Computed values

Within a learned potential, on a structure that the potential relaxed and DFT didn't, Al$_{2}$BeC$_{2}$ (P$\bar{3}$m1, no. 164) is found to have a mean atomic volume of the structure optimised with a machine-learned potential and not with DFT of 10.00 Å3/atom, a formation energy from a machine-learning potential on its own relaxed structure without DFT relaxation of -0.256 eV atom⁻¹ and a ML-potential decomposition energy (negative if stable, structure relaxed by the potential and not by DFT) of 42 meV atom⁻¹.

Within r²SCAN, SrCaLa2Sb2Te2 (I4/mmm) is found to have a bulk elastic modulus of 46 GPa.

Ge4Se3S (Pmn21) was studied in derived from a search for surface states (r2SCAN) (remark: may differ on a face or cut of like energy; the crystal distorts in a learned potential), where its bulk bandgap retention at the surface with a semilocal functional equals 100 %.

MgGdLiSiO$_{4}$F$_{2}$ (I4$_{1}$/acd, no. 142) was studied in an estimate of Ce³⁺'s light (r2SCAN+U ΔSCF and a learned potential's force constants, scaled to measurement) (remark: in a strongly distorted host), where its predicted energy of the 5d–4f luminescence of Ce³⁺ equals 2.72 eV.

Rh$_{3}$NiSbO$_{8}$ (R$\bar{3}$m, no. 166) was studied in r2SCAN+U, where its mean atomic volume equals 11.7 Å3/atom.

Within r²SCAN, GdHfTaO6 (P21/c) is found to have a mass density of 8.93 g/cm3, an energy relative to the most stable decomposition products of 31 meV atom⁻¹ and a cohesive energy (E$_{coh}$) of 7.51 eV atom⁻¹.

PdSr$_{2}$O$_{3}$ (Pmm2, no. 25) was studied in HSE, where its calculated energy band gap equals 1.75 eV.

The (011) surface of CuAu (Pmma) was studied in r²SCAN, where its surface energy γ equals 1.22 J/m².